According to vdW-DF-C09, Ti7Co6(10-11) (R-3m, No. 166) (8.3 Å thick film) (remark: doubtful: it includes the strain energy of another functional's geometry) has a surface energy of 3.18 J/m².
According to r²SCAN, Rh2CoSe6 (C2/m) has a density of states within about 0.2 eV of the Fermi level of 0.292 states/eV per atom.
At the DFT-LDA level, NiCu2Al(100) (I-4m2, No. 119) (9.1 Å thick film) shows a density of states within about 0.2 eV of the Fermi level of 0.445 states/eV per atom.
At the r2SCAN+D3(BJ)-ATM level, Sr5S4Se(100) (C2/m, No. 12) (12.3 Å thick film) shows an ionization energy of 3.50 eV.
At the r²SCAN level, FePd3Cu(100) (Cmcm, No. 63) (3.9 Å thick film) shows a density of states within about 0.2 eV of the Fermi level of 0.567 states/eV per atom and a largest spin moment on one atom of 3.605 μB.
At the r²SCAN level, AlGa3Se2S2Te2 (P1) shows a volume of 27.4 Å³ per atom.
According to DFT-LDA, PtAu(10-10) (P63/mmc, No. 194) (14.5 Å thick film) has a density of states within about 0.4 eV of the Fermi level of 0.739 states/eV per atom.
At the BEEF-vdW level, VCo2NiSi5 (P3m1, No. 156) shows a density of states within about 0.2 eV of the Fermi level of 0.256 states/eV per atom.
At the vdW-DF-cx level, the (100) surface of BaSrCdPBi (Cmc21) (9.2 Å film) shows an electron affinity of 2.61 eV.
According to HSE, the (110) surface of TiV2Mo (F-43m) (6.5 Å film) has a calculated band gap of 0.00 eV.
At the r²SCAN level, NbMoN(11-20) (P3m1, No. 156) (7.7 Å thick film) shows a surface energy of 2.35 J/m².
According to HISS, Cd3HgTe4(11-20) (P3m1, No. 156) (11.5 Å thick film) has a calculated smallest direct gap of 2.132 eV. When Cd0.75Hg0.25Te (alloy, F-43m) is measured, the optical gap is 1.03 eV (film, electrodeposited, annealed at 300 C, optical absorption).
According to HSE, Cr4Al(110) (I4/m, No. 87) (13.6 Å thick film) has a calculated band gap of 0.00 eV.
At the r2SCAN+D3(BJ) level, a 2D sheet of lizardite-1T (Mg3H4Si2O9) (2 layers thick) shows a calculated band gap of 0.28 eV.
At the r²SCAN level, La4PdNi (P4/mcc, No. 124) shows a density of states within about 0.4 eV of the Fermi level of 1.073 states/eV per atom.
According to PBEsol+SOC, PuCl3 (P63/m) (remark: doubtful) has a density of states within about 0.4 eV of the Fermi level of 1.446 states/eV per atom.